Simulation summary

Crystal & Space group & Case & Functional & Remark & Result \\
\hline
ZnCd4Te5 & #8 & antimony incorporated on the tellurium sublattice (Sb_{Te}) (site 5 of 5), on 1 of 15 sublattice sites & MACE-MPA-0 (machine-learned potential) & - & substitutional energy 1.14 eV \\
ε-Ag3Sn & Pmmn & (100) surface, 4.8 Å film & WC & doubtful: it includes the strain energy of another functional's geometry & surface energy σ 0.78 J/m² \\
Sc4YN5 & C2/m & neutral Y vacancy, 50-atom cell, from the pure elements & GGA-PBE & - & E_form 8.18 eV \\
chalcopyrite NaPN2 & I-42d & (110) surface, 8.8 Å film & HSE06+D3(BJ)-ATM & - & ionization potential (IP) 6.10 eV \\
AlRu2Nb (110) surface & #225 & 6.5 Å slab & optB88-vdW & - & calculated band gap Eg 0.00 eV \\
RuPt4 & - & (001) film, about 14 Å thick ({110} on the underlying cubic axes), with Au for the outermost Pt & GGA-PBEsol & - & average distance from each atom to its closest neighbor 2.694 angstrom; thickness between the outermost atoms 12.43 angstrom; nearest-neighbour distance from a substitution site to the rest of the slab 2.771 angstrom \\
RhRu2 & P-3m1 & (10-10) surface, 11.7 Å film & DFT-LDA & - & density of states within about 0.2 eV of the Fermi energy 1.220 states/eV per atom \\
GeSiO4 & Pmn21 & (100) surface, 7.0 Å film & HSE06@PBE & - & electron affinity (EA) 5.52 eV \\
PtTe2 & - & vanadium incorporated on the platinum sublattice in a sheet, on 1 of 12 sublattice sites & SevenNet-l3i5 (machine-learned potential) & - & substitutional energy 0.63 eV \\
InGaBi2 & R3m & Se substituting for Bi (next to 3 Ga and 1 In), 12.5% Se & PBE+D3(BJ) & - & density of states within about 0.4 eV of the Fermi energy 0.195 states/eV per atom \\
AgCuAl2 & Pmmm & - & GGA-PBEsol & - & formation energy -0.09 eV per atom \\
Al4Ag3 & #160 & - & EAM (force field) & doubtful: it relaxed to a cell whose proportions differ from the given one's by over 8% & mean atomic volume 16.7 Å3/atom \\
Cu3YTe3 & #148 & - & GGA-PBEsol & - & a-axis lattice constant 7.308 angstrom; unit-cell edge length c 20.66 angstrom \\
Ti6C5N & C2/m & (010) surface, 13.5 Å film & r2SCAN meta-GGA & doubtful: it includes the strain energy of another functional's geometry & surface energy σ 4.04 J/m² \\
Al3Ga2P2As3 & #44 & - & PET-OMAD-S+D3(BJ) (machine-learned potential) & - & mean atomic volume 21.2 Å3/atom \\
CuPt-ordered In2AsSb (11-20) surface & #160 & 8.9 Å slab & PBEsol+D3 & - & ionization potential (IP) 4.65 eV \\